Within DFT-HSE06, a neutral Al-site vacancy (V_Al) in YAu2Al3 [P6/mmm] (relative to the pure elements, supercell of 54 atoms) (remark: doubtful: it includes the strain energy of another functional's geometry) is found to have a formation energy of 0.86 eV. A neutral Al vacancy in Ti2AlC [R3m] (64-atom cell, from the pure elements) was studied in DFT-HSE06 (remark: doubtful: it includes the strain energy of another functional's geometry), where its formation energy equals 3.00 eV. A neutral Mg-on-Cu antisite defect (Mg_Cu) in MgScNiCu [F-43m] (relative to the pure elements, supercell of 32 atoms) was studied in DFT-r2SCAN, where its formation energy equals 0.77 eV. Within PET-OMat-S (machine-learned potential), a neutral K interstitial in K2NaMnCl6 [I4/m] (30-atom cell, from the pure elements) is found to have a formation energy of -1.84 eV. Within DFT-r2SCAN, a neutral Co-on-Fe antisite defect (Co_Fe) (next to 8 Co) in Fe5Co7Pt2 [C2/m] (relative to the pure elements, supercell of 28 atoms) is found to have a formation energy of 0.48 eV. Within MS0, a neutral Y vacancy in YAuSi [P63mc] (24-atom cell, from the pure elements) is found to have a formation energy of 4.37 eV. Within DFT-r2SCAN, a neutral Hf-site vacancy (V_Hf) (site 3 of 3) in Hf3Ti2S2Se8 [P3m1] (relative to the pure elements, supercell of 45 atoms) (remark: doubtful: it includes the strain energy of another functional's geometry) is found to have a formation energy of 7.91 eV. A neutral S-site vacancy (V_S) in Janus SnSSe [P3m1] (relative to the pure elements, supercell of 27 atoms) was studied in MACE-MPA-0+D3(BJ) (machine-learned potential), where its formation energy equals 1.83 eV. Within DFT-PBEsol, a neutral Cu-site vacancy (V_Cu) in CsCuS [Cmcm] (relative to the pure elements, supercell of 36 atoms) is found to have a formation energy of 1.09 eV. Within DFT-r2SCAN, a neutral Ni-on-Si antisite (next to 3 Si and 4 Ti) in TiNiSi4 [C2/m] (36-atom cell, from the pure elements) is found to have a formation energy of 0.56 eV. Within DFT-PBEsol, a neutral Sc-site vacancy (V_Sc) (16-fold site) in ScFe3 [R-3m] (Fe-rich limit, 36-atom supercell) is found to have a formation energy of 3.43 eV. Within PET-OMAD-S (machine-learned potential), a neutral Sr-site vacancy (V_Sr) (site 4 of 4) in Sr6IrRh [Amm2] (relative to the pure elements, supercell of 24 atoms) is found to have a formation energy of 1.43 eV. Within optB88-vdW, a neutral Ti-site vacancy (V_Ti) (site 4 of 4) in Ti9ZnIn2 [P4/mmm] (relative to the pure elements, supercell of 24 atoms) (remark: doubtful: it includes the strain energy of another functional's geometry) is found to have a formation energy of 1.88 eV. A neutral O self-interstitial (O_i) in Li2SrSiO4 [I-42m] (relative to the pure elements, supercell of 32 atoms) was studied in DFT-HSE06 (remark: doubtful: it includes the strain energy of another functional's geometry), where its formation energy equals 1.75 eV. Within DFT-r2SCAN, a neutral Se-on-Pt antisite defect (Se_Pt) (site 1 of 4) in TiPt4S3Se7 [P3m1] (relative to the pure elements, supercell of 45 atoms) (remark: doubtful: it includes the strain energy of another functional's geometry) is found to have a formation energy of 2.05 eV. Within r²SCAN+D3(BJ), a neutral O-site vacancy (V_O) (next to 1 In, 1 Mo and 1 Sb) in MoIn2SbO8 [Cmmm] (relative to the pure elements, supercell of 24 atoms) (remark: not the ground state; doubtful: it includes the strain energy of another functional's geometry) is found to have a formation energy of 3.97 eV.